r²SCAN gives Cu3ScO6 (copper scandium oxide) (space group #166) a volume per atom of 14.5 Å³ per atom.
HSEsol gives cubic trirubidium antimonide (space group #225) a net magnetic moment μ of 0.00 μB/atom.
an optimally tuned hybrid with spin-orbit coupling predicts that KCdP (potassium cadmium phosphide) (space group #187) has a calculated band-gap energy of 1.00 eV.
Measurements on Li3Bi (Fm-3m) find a density of 5.03 g/cm³ (X-ray density). GGA-PBE gives trilithium bismuthide (space group #223) a crystallographic density Dx of 4.93 g/cm³, a signed distance to the hull of all other phases (positive above) of 20 meV per atom and a cohesive energy per atom of 2.36 eV atom⁻¹.
DFT-LDA gives Lu2ScAu2 (space group P4/mbm) a crystallographic density Dx of 12.27 g/cm³ and a density of states at the Fermi energy of 1.29 per eV per atom.
HSE predicts that ScTeI (space group Pmmn) has a calculated lowest direct bandgap of 1.46 eV.
HSE06+D3 predicts that Bi3LuO4Se2 (space group #99) has a net magnetic moment μ of 0.00 μB/atom.
r2SCAN+rVV10 gives CsTcCl6 (cesium technetium chloride) (space group #148) an energy by which FM order is favored over the best competing order of 33 meV per magnetic atom.
r2SCAN+U gives BrCoI (space group #24) a volume per atom of 35.2 Å³ per atom.
r²SCAN predicts that cubic O3SrV has a largest site-resolved magnetic moment of 0.82 μ_B, a μ0M of 0.21 T, a Fermi-level spin polarization magnitude of 99 % and an energy by which FM order is favored over the best competing order of 4 meV per magnetic atom.
r2SCAN linear response, mean field gives Na2OsTaO6 (sodium osmium tantalum oxide) (space group #14) (transition: Néel) a T_N^MFA (linear response) of 1025 K.
PBEsol+DMFT at 600 K, paramagnetic gives Na3CrO4 (sodium chromium oxide) (space group #121) (double counting: following, kelvin: 600) a DMFT band gap in the paramagnetic phase of 0.0 eV, a DMFT quasiparticle mass enhancement m*/mb of 2.1, a γ per formula unit (DMFT) of 62.6 mJ/(mol K²), a largest long-time local moment (z component, paramagnetic DMFT) of 0.9 μ_B and a maximum root-mean-square z component of the instantaneous local moment in DMFT of 1.77 μ_B.
r²SCAN gives LiAlTiO4 (lithium aluminum titanium oxide) (space group #74) a volume per atom of 9.8 Å³ per atom.
HSE06+D3 gives Tl5Lu3Y2O10 (thallium lutetium yttrium oxide) (space group #12) a ΔEf of -2.46 eV atom⁻¹.
As measured, V3Os (Pm-3n) has a band gap of 0 eV (Cr3Si type, a metal, no gap). GGA-PBE predicts that V3Os intermetallic (space group #223) has a calculated band-gap energy of 0.00 eV.
r2SCANh predicts that Pb2HfTiO6 (lead hafnium titanium oxide) (space group #99) has a calculated lowest direct bandgap of 3.23 eV, a crystallographic density Dx of 9.14 g/cm³ and a signed distance to the hull of all other phases (positive above) of 34 meV per atom.